Formula, Space group, Case, Method, Remark, Result, lab value
Ca2AgPt3, R-3m, -, HISS, -, minimum optical phonon frequency ω_min at the Γ point (imaginary modes negative) 62.42 1/cm, -
InGaSe2I2, "Cm, No. 8", -0.75% isotropic strain within the (010) plane, r²SCAN+D3(BJ), -, strain energy per atom 0.347 meV/atom; avg. in-plane stress (+ = tension) -0.230 GPa, -
Ba2MgIn3, "Cm, No. 8", -, GGA-PBEsol, -, minimum optical phonon frequency ω_min at the Γ point (imaginary modes negative) 57.62 1/cm, -
Ga3AlP2As2, "P3m1, No. 156", -, PET-MAD-S 1.6 (machine-learned potential), -, E_form -0.51 eV per atom, -
Ca8N2Sb2TeSe, "Amm2, No. 38", -, GGA-PBEsol, doubtful, static dielectric constant ε_0 22.9, -
RuGa3, P42/mnm, -, r²SCAN, without LO-TO splitting, highest-frequency Γ mode without LO–TO splitting 315 1/cm, -
GeSbF5, C2/c, -, DFT-LDA, doubtful, directional harmonic mean hole mass ⟨1/m_h*⟩⁻¹ 0.676 m_e, -
YScIn2N4, "P-42m, No. 111", -, GGA-PBEsol, -, E_form -0.78 eV per atom, -
Ca2AuGa, "Fm-3m, No. 225", -, PBEsol+D3, without LO-TO splitting, highest-frequency Γ mode without LO–TO splitting 205 1/cm, -
La4IrZn3, "P4/mmm, No. 123", -, GGA-PBEsol, -, elastic stiffness constant C33 86.11 GPa; elastic stiffness constant C44 21.34 GPa; Poisson's ratio (Voigt–Reuss–Hill average) 0.348; longitudinal acoustic velocity (polycrystalline average) 3.396 km/s; polycrystalline transverse sound velocity 1.639 km/s; θ_D^el 189.4 K, -
In3AlO6, P-6m2, -, r²SCAN, -, E_form -2.15 eV per atom, -
Cu2Au2Ag, "C2/c, No. 15", -, PET-OMat-S (machine-learned potential), -, E_form -0.02 eV per atom, -
BeAl2Te3Se, "P1, No. 1", +3% [100] uniaxial strain, r²SCAN, -, minimum optical phonon frequency ω_min at the Γ point (imaginary modes negative) 77.90 1/cm; ε_∞ (isotropic average) 6.730; long-wavelength index of refraction (isotropic average) 2.594, -
BeMg3Se2Te2, "Pmm2, No. 25", -, HSE, -, theoretical band gap 2.88 eV, -
Cu2ZnCl4, "I-42m, No. 121", -, HISS+SOC, -, elastic stiffness constant C13 18.93 GPa; elastic stiffness constant C33 33.11 GPa; elastic stiffness constant C44 14.62 GPa; Poisson's ratio (Voigt–Reuss–Hill average) 0.303; longitudinal acoustic velocity (polycrystalline average) 3.089 km/s; polycrystalline transverse sound velocity 1.644 km/s, -
TiO2, "Ibam, No. 72", -, r²SCAN, -, static dielectric constant ε_0 7.8, "TiO2 (rutile, P42/mnm): static permittivity 104 (ceramic, microwave frequency)"
CsRbBi2F8, "C2, No. 5", -, GGA-PBEsol, -, minimum optical phonon frequency ω_min at the Γ point (imaginary modes negative) 34.69 1/cm; ε_∞ (isotropic average) 2.787; long-wavelength index of refraction (isotropic average) 1.669, -
Sr2BiSbO6, "R-3, No. 148", -, GGA-PBEsol, -, mean atomic volume 14.7 Å³ per atom, -
MgCdZn5O7, "R3m, No. 160", -, MACE-MPA-0 (machine-learned potential), -, mean atomic volume 13.0 Å³ per atom, -
Ga3AlN3P, R3m, +1% biaxial strain in the (0001) plane, WC, -, theoretical minimum direct band gap 0.300 eV, -
Zn2SnGe2O8, "C2/m, No. 12", -, r²SCAN, -, E_form -1.70 eV per atom, -
ordered Sr0.25Ca0.75S, "P4/mmm, No. 123", -, GGA-PBEsol, doubtful, electron effective mass m* 0.40 m_e, -
BaZn2Ni, R-3m, -, GGA-PBEsol, -, incompressibility 54 GPa, -
W3Cr, Cmmm, -, r²SCAN, -, minimum optical phonon frequency ω_min at the Γ point (imaginary modes negative) 99.56 1/cm, -